Computed values

| formula | case | theory | remark | decimal log of the ratio of uptake rates on oxidized TiN and on TiO2 at 150 °C | decimal log of the ratio of uptake rates on oxidized TiN and on TiO2 at 250 °C | decimal log of the ratio of uptake rates on oxidized TiN and on TiO2 at 350 °C |
|---|---|---|---|---|---|---|
| TiN(111) having a complete layer of O at the next N positions with H on one O in three, as against amorphous TiO2 with 4.1 OH/nm² | initial uptake of TiCl4 with no inhibitor, precursor at 10 Pa | transition-state theory on r²SCAN+rVV10 (no better than guessing on published processes) | this method missed its lab check on sticking probabilities; first steps on ideal surfaces, not a film's selectivity; one patch of a glass that a learned potential made; this approach missed its lab check on selectivity; uptake on TiO2 may be too high | -0.2 | -0.7 | -1.1 |